| formula | symmetry | case | functional | volume per atom [Å^3/atom] |
|---|---|---|---|---|
| Ca4Fe14O25 | R32 | - | r2SCAN+U | 11.5 |
| Sr7Nb2O12 | R-3, No. 148 | - | MS2 | 15.5 |
| Pt4AgAu | C2/m | - | DFT-r2SCAN | 15.9 |
| Ag15InAl16Te8S24 | P1, No. 1 | - | r2SCANh | 23.7 |
| Ba4Cu3Si | Amm2, No. 38 | - | DFT-r2SCAN | 32.1 |
| Sc9Sb3N8 | P-3m1, No. 164 | - | DFT-PBEsol | 14.0 |
| Li2MgB4C4 | P21/m, No. 11 | - | r2SCAN+rVV10 | 8.6 |
| In14Ga13SbP28 | R3 | no spin | r2SCANh | 23.1 |